Simulation summary

[PBE+U] Pb2HfTiO6 (Pmm2, orthorhombic), (001) in-plane biaxial strain of +0.8%: electron effective mass = 0.32 electron masses
[PBEsol] MgHgS2 (P-4m2, tetragonal), in the CdHgS2 lattice: electron effective mass = 0.13 electron masses